Simulation summary

Task: estimate the r²SCAN ΔSCF on r²SCAN+rVV10 geometries result for an O atom (in C2H7O2Si; bonded to H and Si; donating an H bond to O) of the adsorbed product of the step O-SiMe(OMe)2* + H2O → O-SiMe(OH)(OMe)* + MeOH (earlier: SiMe(OMe)3 binds at O-H and loses OMe as MeOH) on amorphous SiO2 with 4.1 OH per nm² (coverage 0.69 per nm²) (remark: not checked against measurements; one small patch, and a learned potential made the glass; the surface is metastable, as it has a lower form; the product may have lower forms).
Answer: O 1s binding energy shift relative to O bonded to 2 H in gas-phase H2O -1.97 eV, initial-state contribution to the O 1s core-level shift relative to O bonded to 2 H in gas-phase H2O 0.09 eV and screening contribution to the O 1s binding energy shift with respect to O bound to 2 H atoms in gaseous H2O -2.06 eV